Compound  Space group  System  Theory  Remark  Result
(100)-oriented tetragonal ordered In0.25Ga0.75 surface  I4/mmm  film 6.1 angstroms in thickness  PBEsol  doubtful  density of states within about 0.2 eV of the Fermi energy 0.400 states/eV per atom
(100)-oriented monoclinic V10Mo surface  C2/m  film 10.6 angstroms in thickness  r²SCAN-L  -  density of states within about 0.2 eV of the Fermi energy 1.388 states/eV per atom
ThCr2Si2-type BaRu2As2  I4/mmm  -  vdW-DF  -  density of states within about 0.2 eV of the Fermi energy 0.354 states/eV per atom
(110)-oriented tetragonal Y2PtAg surface  P4/mmm  film 7.4 angstroms in thickness  HSE06  doubtful  density of states within about 0.2 eV of the Fermi energy 0.557 states/eV per atom
(110)-oriented tetragonal Ti2WRu surface  P4/mmm  film 10.9 angstroms in thickness  PBEsol  -  density of states within about 0.2 eV of the Fermi energy 1.105 states/eV per atom
PtAg3Zn4  -  thin film exposing the (110) face, around 8 angstroms thick, outermost silver swapped out for indium  r²SCAN  -  density of states within about 0.2 eV of the Fermi energy 0.330 states/eV per atom
trigonal Ta2Nb  P-3m1  -  WC  -  density of states within about 0.2 eV of the Fermi energy 1.296 states/eV per atom; avg. Fermi velocity v_F 3.808 10⁵ m/s
(100)-oriented monoclinic Sc5Fe surface  C2/m  film 15.3 angstroms in thickness  vdW-DF-C09  -  density of states within about 0.2 eV of the Fermi energy 1.368 states/eV per atom